Calculated properties

* trigonal Gd2S2Te (P-3m1): r2SCAN lowest zone-center optical phonon frequency (negative if imaginary) 72.78 cm-1